Calculated properties

Calculations on the (001) facet of TaAlB (space group Cmcm) (7.7 Å thick) with r²SCAN+SOC (remark: doubtful: it includes the strain energy of another functional's geometry) yield a surface formation energy of 2.58 J/m².

Calculations on the (11-20) facet of PtSbSe (space group P3m1) (3.9 Å thick) with r2SCAN yield a surface formation energy of 0.52 J/m².

Calculations on the (001) surface of Y2Zr2N3 (space group C2/m) (5.5 Å film) with PET-OMat-S (machine-learned potential) yield a surface formation energy of 1.31 J/m².

Calculations on the (100) surface of Ag2GaAl6 (space group C2/m) (12.7 Å film) with PBEsol yield a surface formation energy of 1.12 J/m².

Calculations on the (0001) facet of burnt lime (CaO) (space group P63/mmc) (9.5 Å thick) with rigid-ion Morse (force field) yield a surface formation energy of 0.68 J/m². When CaO (Fm-3m) is measured, the mean surface energy is 1.31 J/m² (296 K, total surface energy, heat of solution).

With LDA, we obtain for the (010) surface of Ga4N2PAs (space group Cm) (8.8 Å film) (remark: doubtful: it includes the strain energy of another functional's geometry) a surface formation energy of 0.37 J/m².

Calculations on the (100) facet of Zr2AuAl2 (space group P4/mbm) (16.4 Å thick) with r²SCAN+SOC (remark: doubtful: it includes the strain energy of another functional's geometry) yield a surface formation energy of 1.91 J/m².

Calculations on the (010) surface of ScAuSnS2Se (space group Cmcm) (21.0 Å film) with PET-MAD-S 1.6 (machine-learned potential) yield a surface formation energy of 0.24 J/m².

With r2SCAN, we obtain for the (110) facet of MgVO3 (space group Cmcm) (9.3 Å thick) a surface formation energy of 1.29 J/m².

With r2SCAN, we obtain for the (10-10) facet of TiCu2 (space group P63/mmc) (8.3 Å thick) a surface formation energy of 1.87 J/m².

Calculations on the (001) facet of TiMoSi4 (space group C2/m) (7.1 Å thick) with HSE03 (remark: doubtful: it includes the strain energy of another functional's geometry) yield a surface formation energy of 1.38 J/m².

With r²SCAN+SOC, we obtain for the (0001) facet of potassium hexachloroniobate(IV) (K2NbCl6) (space group P-3m1) (11.3 Å thick) a surface formation energy of 0.06 J/m².

With r2SCAN, we obtain for the (100) facet of LaMnTiGe2 (space group I-4m2) (4.1 Å thick) (remark: doubtful: it includes the strain energy of another functional's geometry) a surface formation energy of 1.55 J/m².

Calculations on the (100) facet of AgZnAsO4 (space group I-4) (12.4 Å thick) with PBEsol yield a surface formation energy of 0.58 J/m².

With r2SCAN, we obtain for the (110) facet of Hf5CN4 (space group C2/m) (12.1 Å thick) a surface formation energy of 2.77 J/m².

With PBEsol, we obtain for the (010) facet of monoclinic Cu2SiS3 (11.0 Å thick) a surface formation energy of 0.49 J/m².